SnHgAg2STe3 in Cm, under biaxial strain of -1.6% in the (010) plane
functional: DFT (r2SCAN)
unit cell dimension a: 8.680 Å
unit-cell parameter b: 9.135 Å
c lattice constant: 7.554 Å
calculated density: 6.401 g/cm3
average nearest-neighbor distance: 2.614 Å
shortest S–neighbor distance in the first coordination shell: 2.437 Å

iron arsenide Fe3As in Pm-3n
functional: DFT (LDA)
magnetization M: 1.67 μB/atom